Computed values

* CaCuC2 in Amm2: GGA-PBEsol bulk modulus 102 GPa
* SnZrS2Te2 in Cm: rVV10 bulk modulus 28 GPa
* AlNb2MoW2 in C2/m: PET-MAD-S 1.6 (machine-learned potential) bulk modulus 186 GPa
* LiAgIn2S4 in I-4: PET-OMat-S (machine-learned potential) bulk modulus 43 GPa
* In7P5Sb2 in R3m: PET-OMat-S (machine-learned potential) bulk modulus 49 GPa
* Ta2W3Ni in R-3m: MACE-MPA-0 (machine-learned potential) bulk modulus 278 GPa
* CuGePO in R3m: SevenNet-0 (machine-learned potential) bulk modulus 75 GPa
* CuAl2S3Br in Cm: GGA-PBEsol bulk modulus 47 GPa
* Y2Co2Te in P-6m2: HSE06 hybrid DFT (remark: doubtful) bulk modulus 78 GPa
* TiMoS4 in R3m: HSE06+D3(BJ) bulk modulus 64 GPa
* ScRuRh2B in P4/mmm: MACE-MPA-0 (machine-learned potential) bulk modulus 198 GPa
* Hg5SeTe4 in I-4: PET-OMAD-S (machine-learned potential) bulk modulus 41 GPa
* In2GaAsSb2 in Imm2: PET-MAD-S 1.6 (machine-learned potential) bulk modulus 48 GPa
* TiSTe in R-3m: rVV10 bulk modulus 34 GPa
* ZrTiV4Mo6 in C2/m: GGA-PBEsol bulk modulus 212 GPa
* Sb4SSe5 in C2/m: PET-MAD-S 1.6 (machine-learned potential) bulk modulus 24 GPa